Calculated properties

compound & symmetry & method & remark & heat of formation [eV atom⁻¹] \\
\hline
CdZn3Sn2O8 & Imm2 & PBEsol & - & -1.54 \\
ZnCuSe$_{2}$ & R3m & PBE+SOC & doubtful: it includes the strain energy of another functional's geometry & -0.27 \\
GaAlOs$_{4}$O$_{8}$ & F$\bar{4}$3m & PBEsol & - & -0.71 \\
KLaHf2O6 & C2/m & PBE & - & -3.12 \\